4H-silicon carbide [P63mc, #186], F_C-V_C complex, one C(h) and one C(k) site, total magnetic moment 1 μB in charge state +2 and 0 μB in charge state +1, metastable configuration for charge +2 by DD-r2SCAN (remark: it has rearranged away from the named sites; such values missed their lab check) -> Franck–Condon shift dFC in charge state +2, from the geometry of charge state +1 0.65 eV, Huang–Rhys factor in charge state +2, starting from the geometry of charge state +1 17, effective phonon energy at charge +2, +2/+1 configuration coordinate 34 meV, Franck–Condon shift dFC in charge state +1, from the geometry of charge state +2 0.60 eV, Huang–Rhys factor in charge state +1, starting from the geometry of charge state +2 15, effective phonon energy at charge +1, +2/+1 configuration coordinate 36 meV
α-alumina [R-3c, #167], Mg_Al-V_O complex, overall spin moment 0 μB when the defect charge is +1, 1 μB when it is 0 by DD-r2SCAN (remark: such values missed their lab check) -> Franck–Condon shift dFC in charge state +1, from the geometry of charge state 0 1.66 eV, Huang–Rhys factor in charge state +1, starting from the geometry of charge state 0 26, effective phonon energy at charge +1, +1/0 configuration coordinate 57 meV, Franck–Condon shift dFC in charge state 0, from the geometry of charge state +1 1.64 eV, Huang–Rhys factor in charge state 0, starting from the geometry of charge state +1 25, effective phonon energy at charge 0, +1/0 configuration coordinate 57 meV